Calculated properties

We ran PBEsol ΔSCF on r2SCAN+rVV10 geometries on a surface O atom (bonded to Si, and to Ru of the adsorbate; 0.4 Å below the adsorbate-free surface's top heavy atom) beside the adsorbed product of the step O-Ru(C5H5)* + HCOOH → O-Ru(O2CH)* + CpH (earlier: RuCp2 binds at O-H and loses Cp as CpH) on α-cristobalite SiO2(101) with 4.9 single silanols per nm² (coverage 0.61 per nm²) (remark: its lab check passed, but had no case like this; the product may have lower forms) and found that its binding energy Eb of the oxygen 1s level with respect to the vacuum level of the surface without adsorbates (calibrated to one measured line) is 536.62 eV and its oxygen 1s core-electron binding energy shift (ΔCEBE) from the same level in the substrate is -1.33 eV. When an O atom (bonded to 2 Si at 1.62 to 1.65 Å with an angle of 127°; 2.8 Å from the defect's centre; 4.3 Å into the amorphous SiO2 from the electrode's outer plane) at N on O's site (1.9 Å into the amorphous SiO2 from the electrode's outer plane) in a stack of amorphous SiO2 layer between (001)-oriented TiN electrodes with an additional 1.7 oxygen atoms per square nanometre is calculated with LAK ΔSCF on r2SCAN geometries (remark: atoms' shifts narrowly missed their lab check; one small model of the interface; the oxide's binding energies are probably too high), the O 1s core-electron binding energy (CEBE) from the Fermi level, with one-line calibration to experiment is 532.58 eV. We ran PBEsol ΔSCF on r2SCAN+rVV10 geometries on a surface O atom (bonded to O and 4 La; 2.1 Å below the adsorbate-free surface's top heavy atom) beside reacted SF6 (split into F4S (on La) and 2 × F (on La)) on pristine hexagonal La2O3(0001) (surface coverage 0.83 nm⁻²) (remark: its lab check passed, but had no case like this; other products may be lower; a little less sure, as it converged slowly) and found that its binding energy Eb of the oxygen 1s level with respect to the vacuum level of the surface without adsorbates (calibrated to one measured line) is 536.35 eV. When a surface O atom (bonded to 2 Hf; 0.1 Å below the adsorbate-free surface's top heavy atom) beside intact adsorbed RuCp2 on bare monoclinic HfO2(001) (coverage 0.95 per nm²) is calculated with PBEsol ΔSCF on r2SCAN+rVV10 geometries (remark: its lab check passed, but had no case like this; the surface is metastable, as it has a lower form; a bond of the surface opens), the binding energy Eb of the oxygen 1s level with respect to the vacuum level of the surface without adsorbates (calibrated to one measured line) is 535.01 eV and the oxygen 1s core-electron binding energy shift (ΔCEBE) from the same level in the substrate is -1.18 eV. We ran HSE06 ΔSCF on r2SCAN+rVV10 geometries on a surface O atom (bonded to O and 3 Ti; 1.8 Å below the adsorbate-free surface's top heavy atom) beside reacted F2 (split into 2 × F (on Ti)) on hydroxylated anatase TiO2(001), with 4.7 terminal OH per nm² (coverage 0.78 per nm²) (remark: its lab check passed, but had no case like this; the real surface's full reconstruction is left out; other products may be lower; less sure, as electrons probably drifted into a level that the hole pulls down) and found that its binding energy Eb of the oxygen 1s level with respect to the vacuum level of the surface without adsorbates (calibrated to one measured line) is 538.76 eV and its oxygen 1s core-electron binding energy shift (ΔCEBE) from the same level in the substrate is 3.00 eV. We ran HSE06 ΔSCF on r2SCAN+rVV10 geometries on a surface O atom (bonded to H and 3 In; 0.7 Å below the adsorbate-free surface's top heavy atom) beside reacted HCl (split into Cl (on In) and H (on O)) on fluorinated bixbyite In2O3(111) surface (3.4 bridging F/nm²) (surface coverage 0.56 nm⁻²) (remark: its lab check passed, but had no case like this; other products may be lower) and found that its binding energy Eb of the oxygen 1s level with respect to the vacuum level of the surface without adsorbates (calibrated to one measured line) is 538.17 eV and its oxygen 1s core-electron binding energy shift (ΔCEBE) from the same level in the substrate is 2.80 eV. When an O atom (bonded to 2 H, and to Al of the surface; donating 2 H bonds to F) of intact adsorbed H2O on AlN (0001) face with adsorbed fluorine (F/top-layer Al atomic ratio = 0.75) (surface coverage 1.00 nm⁻²) is calculated with HSE06 ΔSCF on r2SCAN+rVV10 geometries (remark: its lab check passed, but had no case like this; the slab has an unscreened polarization field; the slab's own field lowers the top's lines by roughly 0.55 eV against the substrate's; a bond of the surface opens), the binding energy Eb of the oxygen 1s level with respect to the vacuum level of the surface without adsorbates (calibrated to one measured line) is 540.56 eV. We ran r2SCAN ΔSCF on r2SCAN+rVV10 geometries on a surface O atom (bonded to 4 Zn; level with the adsorbate-free surface's top heavy atom) beside reacted ClF3 (split into ClF2 (on O and Zn) and F (on Zn)) on bare w-ZnO(10-10) (surface coverage 0.75 nm⁻²) (remark: its lab check passed, but had no case like this; other products may be lower) and found that its binding energy Eb of the oxygen 1s level with respect to the vacuum level of the surface without adsorbates (calibrated to one measured line) is 535.01 eV, its oxygen 1s core-electron binding energy shift (ΔCEBE) from the same level in the substrate is -0.46 eV, its initial-state component of the O 1s binding energy shift with respect to the substrate line is -0.54 eV and its final-state contribution to the O 1s core-level shift relative to the substrate peak is 0.08 eV. We ran r2SCAN ΔSCF on r2SCAN+rVV10 geometries on a surface O atom (bonded to H and 2 Al, and to Ta of the adsorbate; donating 2 H bonds to O; 0.2 Å above the adsorbate-free surface's top heavy atom) beside intact adsorbed Ta(NtBu)(NMe2)3 on (0001)-oriented α-Al2O3 with its surface hydroxylated to 15.3 bridging OH per nm² (surface coverage 0.73 nm⁻²) (remark: its lab check passed, but had no case like this) and found that its binding energy Eb of the oxygen 1s level with respect to the vacuum level of the surface without adsorbates (calibrated to one measured line) is 535.54 eV, its oxygen 1s core-electron binding energy shift (ΔCEBE) from the same level in the substrate is 1.30 eV, its initial-state component of the O 1s binding energy shift with respect to the substrate line is 1.14 eV and its final-state contribution to the O 1s core-level shift relative to the substrate peak is 0.16 eV. When a surface O atom (bonded to 2 Ga, and to Mo of the adsorbate; 0.2 Å above the adsorbate-free surface's top heavy atom) beside reacted MoO2Cl2 (split into ClMoO2 (on Ga and O) and Cl (on Ga)) on clean β-Ga2O3(010) slab (surface coverage 0.73 nm⁻²) is calculated with PBEsol ΔSCF on r2SCAN+rVV10 geometries (remark: its lab check passed, but had no case like this; the surface is metastable, as it has a lower form; other products may be lower), the binding energy Eb of the oxygen 1s level with respect to the vacuum level of the surface without adsorbates (calibrated to one measured line) is 537.30 eV and the oxygen 1s core-electron binding energy shift (ΔCEBE) from the same level in the substrate is 0.88 eV. When an O atom (bonded to 3 Ti at 2.18 to 2.19 Å and 2 Zr at 2.27 to 2.36 Å; 2.9 Å from the defect's centre; 1.3 Å outside the electrode's outer plane that the polarization points away from) at H on O's site (1.2 Å outside the electrode's outer plane that the polarization points away from) in a stack of orthorhombic Hf0.5Zr0.5O2 capacitor with TiN(111) electrodes and an excess of 5.6 oxygen atoms per nm² is calculated with r2SCAN ΔSCF (remark: atoms' shifts narrowly missed their lab check; one small model of the interface; the oxide has a head-to-head domain wall; the oxide's binding energies are probably too high), the O 1s core-electron binding energy (CEBE) from the Fermi level, with one-line calibration to experiment is 531.43 eV.